- low-density amorphous structure of InGaZnO4 at 5.24 grams per cubic centimetre, O atom (bonded to 2 In and 2 Zn; 3.52 Å from the defect) at an O vacancy (charge +2; the missing O was bonded to 1 In, 2 Ga and 1 Zn; nearest metals Ga at 1.9 Å, Ga at 2.0 Å, Zn at 2.1 Å, In at 2.5 Å and Zn at 3.7 Å): HSE06 on r2SCAN geometries (remark: such values missed their lab check; a learned potential made the glass; includes a lasting rearrangement of the glass) nuclear quadrupole coupling constant C_Q of ¹⁷O -4.32 MHz